First-principles data

the reaction MoO2(acac)2* → MoO2(CH3C(O)CC(CH3)O)(acac)* + H* on Mo(110) precovered with 4.6 O per nm², 1.75 nm² cell, acac: acetylacetonate
functional: harmonic transition-state theory on RPBE//rev-vdW-DF2
remark: may be too fast, as any rise to the separated fragments isn't counted
log10 of the forward rate coefficient in s⁻¹ at 200 °C: 7.3
log10 of the forward rate coefficient in s⁻¹ at 300 °C: 8.3
log10 of the forward rate coefficient in s⁻¹ at 400 °C: 9.1
log10 of the reactive sticking coefficient at 300 °C, neglecting site blocking by the layer: 0.0

CdTe, copper interstitial migration, path: the lowest for long-range travel, charge +1
functional: HSE06 hybrid DFT
remark: a rival form or path lies close; not checked against measurements
migration volume (positive if pressure raises the barrier): -4.2 Å^3
biaxial strain sensitivity of the activation energy for migration, (001) plane, tension positive, signed minimum over orientations: 5 meV/%
maximum ∂Em/∂ε_biax over orientations, (001) plane, tensile strain positive: 9 meV/%
lower limit over orientations of the slope of hopping barrier versus tensile strain, uniaxial loading along [110]: -8 meV/%
largest (most positive) strain coefficient of the migration energy among orientations, under uniaxial tension along [110]: 13 meV/%

Ir(CH2CHCH2)(CO)3 adsorbed on Ir(211) precovered with 5.5 H per nm², 1.82 nm² cell
functional: rev-vdW-DF2
remark: an adsorbed state may be short-lived; it may split as it lands
shortest Ir-Ir bond length at the adsorbate/surface interface: 2.65 Å
minimum adsorbate–surface C–Ir distance: 1.97 Å
largest C-C bond length inside the adsorbate: 1.49 Å

gas-phase abstraction WH2Cp2 + F → WHCp2 + HF
functional: PW6B95-D3(BJ)//ωB97X-D3(BJ)
remark: the same calculation in ωB97M-V missed its lab check on transition metals' reaction enthalpies; strong spin-orbit coupling is left out
ΔHr(T = 298 K): -253.2 kJ/mol

Si, hydrogen-zinc pair (H(i)–Zn(Si)), most stable configuration of each charge state
functional: DD-r2SCAN
(0/1−) CTL above the VBM: 0.26 eV
shift per unit pressure of the (0/-1) defect level measured from the valence band edge, ET − EV: -5 meV/GPa
d(EC − ET)/dp, 0/-1 level: -12 meV/GPa

RhSi (Pnma), S trapped at a vacancy of Si, S adjacent to 6 Rh and 2 Si, including the cost of creating the vacancy, H2S as S source with H2 as by-product, elemental reservoir for the removed Si
functional: r2SCAN+rVV10 on rescaled r2SCAN geometries
remark: not checked against measurements
solution energy without ZPE correction: 1.40 eV
ΔE_sol (with r2SCAN ZPE correction): 1.31 eV

baddeleyite (ZrO2), lanthanum-gallium pair (LaZr–GaZr), charge -1, spin 1/2, about C1 symmetry, nucleus: Zr with 7 O at 2.03 to 2.37 Å, 2.14 Å from the atom with the most spin
functional: HSE06 hybrid DFT
remark: this charge is never the stable one
⁹¹Zr nuclear quadrupole coupling constant (NQCC): -40.3 MHz
asymmetry parameter η: 0.33
N↑ − N↓ in the atom's Voronoi cell: -0.019 electrons
s-projected spin magnetization within the atom's PAW sphere: -0.003 electrons
Np↑ − Np↓ in the atom's PAW sphere: -0.001 electrons
d-projected spin magnetization within the atom's PAW sphere: -0.015 electrons

the aqueous reaction H2O2 + Si(OH)3(OSc(OH)2(H2O)) → Sc(OH)2(OOH)(H2O) + Si(OH)4, undissociated molecules at 1 mol/L in pure water, no explicit solvent
functional: r2SCAN-D4/SMD//B3LYP-D4
remark: checked against only a few measurements
free energy of reaction ΔGr (T = 25 °C): -1.6 kJ/mol

sapphire (Al2O3), rhodium replacing aluminum (RhAl), charge -3, spin 1/2, about C1 symmetry, nucleus: Al with 6 O at 1.77 to 2.04 Å, 3.02 Å from the atom with the most spin
functional: DD-PBE0 on HSE06 geometries
remark: this charge is never the stable one; the isotropic part lacks core polarization
isotropic ²⁷Al HFCC: 5.94 MHz
²⁷Al dipolar hyperfine coupling b (A∥ = a_iso + 2b): 0.79 MHz

C on Si's site near the interface of SiO2 on 4H-SiC(1-100), 2.1 Å into the 4H-SiC from interface 2, at a site bonded to 4 C, Fermi level at the VBM of 4H-SiC, against graphite and Si
functional: HISS
remark: one site in one model; not checked against measurements
ΔHf (q = 0): 3.75 eV

gamma-InSe (R3m), interstitial Cr, with the pure elements as reservoirs
functional: rev-vdW-DF2 with HSE06 band edges
remark: a lower state may be missing; not checked against measurements
formation energy (EF = Eg/2): 1.44 eV
thermodynamically stable charge state at EF = E_VBM + Eg/2: 1 e

layered hexagonal phase of ZnO with a calcium cation fraction of 8.33%, constrained to stay flat, in-plane cell vectors of the wurtzite phase's (0001) plane scaled by 0% biaxial strain, one special quasi-random Zn44Ca4O48 cell
functional: r2SCAN+rVV10
cell volume normalised by the number of cation sites: 22.49 Å^3
c/a ratio: 1.484
average in-plane normal stress, (σ1 + σ2)/2, tension positive: -18.2 GPa

reaction Rh(Cp)* + O* → Rh(cyclo[CCHCHCHCH])* + OH* on Rh(100)
functional: optB88-vdW//rev-vdW-DF2
remark: the same calculation in rev-vdW-DF2 missed its lab check
activation barrier with respect to the separately adsorbed reactants: 1.47 eV

hydroxylated wz-ZnO(0001) (5.6 μ-OH nm⁻²), C atom (in C3H9Sn; bonded to 3 H and Sn; one of 3 alike) of the adsorbed product of the step O-H* + SnMe4 → O-SnMe3* + CH4, adsorbed at a surface density of 0.92 × 10¹⁴ per cm²
functional: r2SCAN on r2SCAN+rVV10 geometries
remark: the slab has an unscreened polarization field; the product may have lower forms
Bader charge on C in the ground state: -0.42 e
Bader atomic charge q(C) in the core-hole final state, hole charge counted: -1.21 e
adsorbate's uptake of Bader electrons in response to core ionisation (overstates the charge transfer): 0.16
spread of initial-state C 1s binding-energy shifts over like sites (maximum minus minimum): 0.05 eV

GaN, scandium-germanium pair (ScGa–GeGa), charge +1, atom: N with 1 Ge at 1.86 Å, 2 Ga at 1.97 to 1.98 Å and 1 Sc at 2.10 Å, 1.9 Å from the defect
functional: r2SCAN ΔSCF
remark: such values missed their lab check
ΔBE(N 1s) vs. defect-free bulk: 0.56 eV
N 1s BE shift due to initial-state effects, relative to the perfect lattice: 0.50 eV
screening contribution to the N 1s binding-energy shift with respect to the pristine crystal: 0.06 eV

beta-Si3N4 (P63/m), As on N's site, 6h N site, charge -2, As relaxed off the site, no free-carrier scattering, averaged over directions
functional: HSE06 (partly with r2SCAN force constants) + T-matrix and Boltzmann transport
remark: the same calculation in r2SCAN missed its lab check on dopants that give free carriers; the defect's scattering is probably a little low; may not be converged in the phonon mesh; rough, as it's largely extrapolated to long waves; this method makes the pure crystal's conductivity far too high
κ_lat(300 K) at a defect concentration of 1×10²¹ cm⁻³: 23.5 W/m·K